Simulation summary

r²SCAN run on ZnTeO3 [Pbca] finished: mean Bader charge (Zn) = 1.38 e, mean Bader charge (Te) = 2.36 e, mean Bader charge (O) = -1.25 e
r2SCAN+rVV10 run on Ba₃AlS₄Cl [#62] finished: mean Bader charge (Ba) = 1.52 e, mean Bader charge (Al) = 2.35 e, mean Bader charge (S) = -1.52 e, mean Bader charge (Cl) = -0.84 e
r2SCAN+rVV10 run on Na₂CaOsCl₈ [#10] finished: mean Bader charge (Na) = 0.88 e, mean Bader charge (Ca) = 1.61 e, mean Bader charge (Os) = 1.54 e, mean Bader charge (Cl) = -0.61 e
r2SCAN+U run on Rb₂MoF₇ [#31] finished: mean Bader charge (Rb) = 0.93 e, mean Bader charge (Mo) = 2.97 e, mean Bader charge (F) = -0.69 e
r²SCAN run on Sr2CaPdPt8 [R-3m] finished: mean Bader charge (Sr) = 1.38 e, mean Bader charge (Ca) = 1.50 e, mean Bader charge (Pd) = -0.38 e, mean Bader charge (Pt) = -0.48 e
r2SCAN+U run on MnInF₆ [#2] finished: mean Bader charge (Mn) = 2.09 e, mean Bader charge (In) = 2.24 e, mean Bader charge (F) = -0.72 e
r²SCAN run on Rb₅Re₂N₆ [#15] finished: mean Bader charge (Rb) = 0.82 e, mean Bader charge (Re) = 2.03 e, mean Bader charge (N) = -1.36 e
r2SCAN+U run on YCo₄Au₃O₁₂ [#204] finished: mean Bader charge (Y) = 2.28 e, mean Bader charge (Co) = 1.54 e, mean Bader charge (Au) = 1.26 e, mean Bader charge (O) = -1.02 e
r²SCAN run on V5Ge2B [I4/mcm] finished: mean Bader charge (V) = 0.81 e, mean Bader charge (Ge) = -1.34 e, mean Bader charge (B) = -1.35 e
r2SCAN+U run on AgNiPtO₄ [#74] finished: mean Bader charge (Ag) = 0.80 e, mean Bader charge (Ni) = 1.39 e, mean Bader charge (Pt) = 1.60 e, mean Bader charge (O) = -0.95 e
r²SCAN run on YNiGa6 [P4/mmm] finished: mean Bader charge (Y) = 1.65 e, mean Bader charge (Ni) = -0.61 e, mean Bader charge (Ga) = -0.17 e
r2SCAN+rVV10 run on Cs₃Tl₂I₂Br₅ [#139] finished: mean Bader charge (Cs) = 0.86 e, mean Bader charge (Tl) = 0.84 e, mean Bader charge (I) = -0.63 e, mean Bader charge (Br) = -0.60 e
r2SCAN+rVV10 run on C₂₈H₁₆N₄O₂S₂ [#2] finished: mean Bader charge (C) = 0.20 e, mean Bader charge (H) = 0.08 e, mean Bader charge (O) = -1.16 e, mean Bader charge (N) = -1.25 e, mean Bader charge (S) = 0.28 e
r2SCAN+U run on SrLaMnO₄ [#107] finished: mean Bader charge (Sr) = 1.59 e, mean Bader charge (La) = 2.10 e, mean Bader charge (Mn) = 1.78 e, mean Bader charge (O) = -1.37 e
r²SCAN run on BaBe₂(BO₃)F₃ [#173] finished: mean Bader charge (Ba) = 1.74 e, mean Bader charge (Be) = 1.77 e, mean Bader charge (B) = 2.43 e, mean Bader charge (O) = -1.69 e, mean Bader charge (F) = -0.88 e
r2SCAN+rVV10 run on CrPS₃ [#62] finished: mean Bader charge (Cr) = 1.38 e, mean Bader charge (P) = 0.81 e, mean Bader charge (S) = -0.73 e
r²SCAN run on PbEr₂S₄ [#62] finished: mean Bader charge (Pb) = 1.16 e, mean Bader charge (Er) = 1.98 e, mean Bader charge (S) = -1.28 e
r²SCAN run on LaCu₂AlGe [#129] finished: mean Bader charge (La) = 1.52 e, mean Bader charge (Cu) = -0.94 e, mean Bader charge (Al) = 1.02 e, mean Bader charge (Ge) = -0.66 e
r²SCAN run on UTeS [Pnma] finished: mean Bader charge (U) = 1.95 e, mean Bader charge (Te) = -0.84 e, mean Bader charge (S) = -1.11 e
r2SCAN+rVV10 run on Yb₂S₃ [#206] finished: mean Bader charge (Yb) = 1.87 e, mean Bader charge (S) = -1.25 e
r²SCAN run on ScZr₆In [#123] finished: mean Bader charge (Sc) = 1.18 e, mean Bader charge (Zr) = 0.05 e, mean Bader charge (In) = -1.47 e
r²SCAN run on ZrWGe [#62] finished: mean Bader charge (Zr) = 1.44 e, mean Bader charge (W) = -0.19 e, mean Bader charge (Ge) = -1.25 e
r2SCAN+U run on Na₂Co(CO₃)(SO₄) [#4] finished: mean Bader charge (Na) = 0.90 e, mean Bader charge (Co) = 1.45 e, mean Bader charge (C) = 2.37 e, mean Bader charge (S) = 4.08 e, mean Bader charge (O) = -1.39 e
r²SCAN run on AgBePO₄ [#82] finished: mean Bader charge (Ag) = 0.71 e, mean Bader charge (Be) = 1.78 e, mean Bader charge (P) = 3.89 e, mean Bader charge (O) = -1.60 e
r²SCAN run on KGaS₂ [#15] finished: mean Bader charge (K) = 0.84 e, mean Bader charge (Ga) = 1.31 e, mean Bader charge (S) = -1.08 e
r2SCAN+rVV10 run on CuC₄NH₃I [#2] finished: mean Bader charge (Cu) = 0.46 e, mean Bader charge (C) = 0.25 e, mean Bader charge (N) = -1.30 e, mean Bader charge (H) = 0.10 e, mean Bader charge (I) = -0.45 e
r²SCAN run on Hf₂AuP [#166] finished: mean Bader charge (Hf) = 1.74 e, mean Bader charge (Au) = -1.57 e, mean Bader charge (P) = -1.90 e
r2SCAN+rVV10 run on Cs₂PdH₄ [#136] finished: mean Bader charge (Cs) = 0.80 e, mean Bader charge (Pd) = -0.08 e, mean Bader charge (H) = -0.38 e
r2SCAN+rVV10 run on C₁₂H₁₀Mn₂N₄O₁₀ [#14] finished: mean Bader charge (Mn) = 1.58 e, mean Bader charge (C) = 0.96 e, mean Bader charge (O) = -1.27 e, mean Bader charge (N) = -1.32 e, mean Bader charge (H) = 0.34 e
r²SCAN run on CaSc₃Zr₂N₆ [#12] finished: mean Bader charge (Ca) = 1.38 e, mean Bader charge (Sc) = 1.85 e, mean Bader charge (Zr) = 2.20 e, mean Bader charge (N) = -1.89 e
r2SCAN+rVV10 run on CaInGaBi [Pmmm] finished: mean Bader charge (Ca) = 1.33 e, mean Bader charge (In) = -0.15 e, mean Bader charge (Ga) = -0.35 e, mean Bader charge (Bi) = -0.83 e
r²SCAN run on Ag₂WO₄ [#58] finished: mean Bader charge (Ag) = 0.70 e, mean Bader charge (W) = 3.05 e, mean Bader charge (O) = -1.11 e